DFT results

r2SCAN run on Zr2Ir6B (space group Fm-3m) (remark: metallic, and in good metals electrons carry most of the heat) finished: ratio of bulk to shear moduli (K/G) = 1.90, vl = 5.40 km s⁻¹, transverse sound velocity = 3.01 km s⁻¹, mean sound speed = 3.35 km s⁻¹, ΘD = 408 K, κL,min = 1.1 W/(m·K)
r²SCAN+U run on Mn6O7F5 (space group Cm) finished: ratio of bulk to shear moduli (K/G) = 2.05, vl = 6.68 km s⁻¹, transverse sound velocity = 3.63 km s⁻¹, mean sound speed = 4.05 km s⁻¹, ΘD = 543 K, κL,min = 1.6 W/(m·K)
r2SCAN run on CaY3Zr2N6 (space group C2/m) (remark: metallic, and in good metals electrons carry most of the heat) finished: ratio of bulk to shear moduli (K/G) = 1.34, vl = 7.93 km s⁻¹, transverse sound velocity = 4.85 km s⁻¹, mean sound speed = 5.35 km s⁻¹, ΘD = 667 K, κL,min = 1.7 W/(m·K)
r2SCAN run on Co5Mn6Ge (space group Cmmm, no. 65) (remark: metallic, and in good metals electrons carry most of the heat) finished: ratio of bulk to shear moduli (K/G) = 1.04, vl = 5.47 km s⁻¹, transverse sound velocity = 3.54 km s⁻¹, mean sound speed = 3.89 km s⁻¹, ΘD = 504 K, κL,min = 1.3 W/(m·K)
r²SCAN+rVV10 run on InCuBaSe3 (space group Cmcm, no. 63) finished: ratio of bulk to shear moduli (K/G) = 2.26, vl = 3.65 km s⁻¹, transverse sound velocity = 1.93 km s⁻¹, mean sound speed = 2.15 km s⁻¹, ΘD = 221 K, κL,min = 0.49 W/(m·K)
r2SCAN run on NbCo2Al3 (space group P4/mmm) (remark: metallic, and in good metals electrons carry most of the heat) finished: ratio of bulk to shear moduli (K/G) = 1.50, vl = 7.15 km s⁻¹, transverse sound velocity = 4.25 km s⁻¹, mean sound speed = 4.70 km s⁻¹, ΘD = 594 K, κL,min = 1.6 W/(m·K)
r²SCAN+rVV10 run on C9H11BrN2O3 (space group P-1, no. 2) finished: ratio of bulk to shear moduli (K/G) = 2.74, vl = 3.53 km s⁻¹, transverse sound velocity = 1.75 km s⁻¹, mean sound speed = 1.97 km s⁻¹, ΘD = 276 K, κL,min = 0.87 W/(m·K)
r²SCAN+rVV10 run on SnCa2Se3 (space group P-3m1, no. 164) finished: ratio of bulk to shear moduli (K/G) = 1.61, vl = 4.65 km s⁻¹, transverse sound velocity = 2.71 km s⁻¹, mean sound speed = 3.01 km s⁻¹, ΘD = 300 K, κL,min = 0.63 W/(m·K)